Simulation summary

Calculations on monoclinic Y2MoO6 with r2SCAN meta-GGA yield a total magnetic moment per atom of 0.0 μB/atom.
Calculations on elpasolite K2NaScF6 (Fm-3m) with r2SCAN meta-GGA yield a total magnetic moment per atom of 0.0 μB/atom.
Calculations on NaCdSbS3 (C2/c) with r2SCAN+rVV10 yield a total magnetic moment per atom of 0.0 μB/atom.
Calculations on Fe3Co4Ge (P4/mmm) with r2SCAN meta-GGA yield a total magnetic moment per atom of 2.0 μB/atom.
Calculations on Pd2AuTe6 (P-31m) with rev-vdW-DF2 yield a total magnetic moment per atom of 0.0 μB/atom.
Calculations on Ca3Tl4 (R-3) with r2SCAN meta-GGA yield a total magnetic moment per atom of 0.0 μB/atom.
Calculations on β-Ca with r2SCAN meta-GGA yield a total magnetic moment per atom of 0.0 μB/atom.
Calculations on alpha-ZrMo2O8 with r2SCAN+rVV10 yield a total magnetic moment per atom of 0.0 μB/atom.
With r2SCAN meta-GGA, we obtain for TiV2C (P4/nmm) a total magnetic moment per atom of 0.0 μB/atom.
Calculations on Li2Sn2S3 (P-1) with r2SCAN+rVV10 yield a total magnetic moment per atom of 0.0 μB/atom.
Calculations on Nb4W3Mo2 (P-3m1) with r2SCAN meta-GGA yield a total magnetic moment per atom of 0.0 μB/atom.
Calculations on Cs2SnTe2Se (C2/m) with r2SCAN+rVV10 yield a total magnetic moment per atom of 0.0 μB/atom.
With r2SCAN meta-GGA, we obtain for Li4Ag4Cd3 (Immm) a total magnetic moment per atom of 0.0 μB/atom.
Calculations on orthorhombic CsCu5S3 with r2SCAN meta-GGA yield a total magnetic moment per atom of 0.0 μB/atom.
Calculations on AlS (R-3m) with HSE06+D3 yield a total magnetic moment per atom of 0.0 μB/atom.
With r2SCAN meta-GGA, we obtain for Sr2Mg3H10 (C2/m) a total magnetic moment per atom of 0.0 μB/atom.
Calculations on laffittite (AgHgAsS3) with r2SCAN+rVV10 yield a total magnetic moment per atom of 0.0 μB/atom.
Calculations on ordered Mg0.75Zn0.25S (P-43m) with r2SCAN meta-GGA yield a total magnetic moment per atom of 0.0 μB/atom.
Calculations on ordered Ga0.875Al0.125Sb (F-43m) with r2SCAN meta-GGA yield a total magnetic moment per atom of 0.0 μB/atom.
Calculations on HfMo2B2 (P4/mbm) with r2SCAN meta-GGA yield a total magnetic moment per atom of 0.0 μB/atom.
Calculations on Hf4PdCu (P4/mmm) with r2SCAN meta-GGA yield a total magnetic moment per atom of 0.0 μB/atom.
With r2SCAN meta-GGA, we obtain for DyFe4B (P6/mmm) (remark: 4f moments left out) a total magnetic moment per atom of 1.4 μB/atom.
Calculations on Sr4GaSi3 (Amm2) with r2SCAN meta-GGA yield a total magnetic moment per atom of 0.0 μB/atom.
With r2SCAN meta-GGA, we obtain for Mn3GeN (I4/mcm) a total magnetic moment per atom of 0.7 μB/atom. When Mn3GeN (I4/mcm) is measured, the saturation moment per atom is 0.158 μB (T4 tetragonal, approximate, extrapolated to 0 K and infinite field).